Computed values

formula	system	functional	remark	result
clean NiSi(010) (Pnma setting, b the shortest axis)	surface Ni atom (bonded to 5 Si; 0.1 Å below the surface's top heavy atom; one of 4 alike)	r2SCAN ΔSCF on r2SCAN+rVV10 geometries	its lab check passed, but had no case like this; the thin slab distorts; the surface is metastable, as it has a lower form; its calibration, in a metal, may not carry over	Fermi-referenced Ni 2p3/2 XPS binding energy calibrated to a single measured peak 852.82 eV
bare NiAl(110)	surface Ni atom (bonded to 6 Al and 4 Ni, and to S of the adsorbate; 0.1 Å above the adsorbate-free surface's top heavy atom) beside intact adsorbed MeSH, coverage 1.08 per nm²	RPBE ΔSCF on r2SCAN+rVV10 geometries	its lab check passed, but had no case like this	Fermi-referenced Ni 2p3/2 XPS binding energy calibrated to a single measured peak 852.79 eV; Ni 2p3/2 binding energy shift relative to the substrate peak -0.08 eV